DFT (PBEsol) run on tetragonal Pb2HfZrO6 [I4mm], +2% (110) biaxial strain, out-of-plane dimension fixed finished: me* = 0.34 m_e
PBE+D3 run on tetragonal strontium lanthanum gallate [I4mm], (110) biaxial strain, ε = +0.75% finished: me* = 0.71 m_e
DFT (LDA) run on tetragonal SnZnO2 [P4mm] finished: me* = 0.47 m_e
DFT (LDA) run on monoclinic CuAlCl2Br2 [Cm], -1% uniaxial strain parallel to [010] finished: me* = 0.36 m_e
DFT (PBEsol) run on hexagonal CuY3S3TeSe [P-6] finished: me* = 0.96 m_e
rSCAN run on triclinic SrFe2P4O14 [P-1], +3% (001) biaxial strain, out-of-plane dimension fixed (remark: not the ground state; doubtful) finished: me* = 6.30 m_e
DFT (PBEsol) run on monoclinic Sc6InN7 [C2/m] finished: me* = 0.35 m_e
DFT (r2SCAN) run on tetragonal SrBaHf2O6 [P4/mmm] finished: me* = 0.48 m_e